DFT results

Within PBEsol, Ru_i migration in anatase O2Ti (path: the lowest for long-range travel, charge +4) (remark: a rival form or path lies close; the supercell may bias an open shell's anisotropy; not checked against measurements) is found to have a slope of migration energy vs. tensile biaxial strain in the (001) plane of 160 meV/%, a minimum strain derivative of the migration barrier over orientations, uniaxial stress along [100] (tensile strain positive) of 30 meV/% and a maximum strain derivative of the migration barrier over orientations, uniaxial stress along [100] (tensile strain positive) of 103 meV/%.
Co_i migration in theta-Al2O3 (path: the lowest for long-range travel along one line, charge 0) was studied in r2SCAN (remark: a rival form or path lies close; the supercell may bias an open shell's anisotropy; not checked against measurements), where its slope of migration energy vs. tensile biaxial strain in the (001) plane equals -15 meV/% and its strain sensitivity of the diffusion (migration) barrier, ∂E_m/∂ε, uniaxial stress along [100], tension positive equals 4 meV/%.
Ti_i migration in wurtzite BeO [P6_3mc] (path: the lowest for long-range travel within one plane, charge +2) was studied in HSE06 (remark: the supercell may bias an open shell's anisotropy; not checked against measurements), where its slope of migration energy vs. tensile biaxial strain in the (001) plane equals 81 meV/%, its minimum strain derivative of the migration barrier over orientations, uniaxial stress along [100] (tensile strain positive) equals -20 meV/% and its maximum strain derivative of the migration barrier over orientations, uniaxial stress along [100] (tensile strain positive) equals 67 meV/%.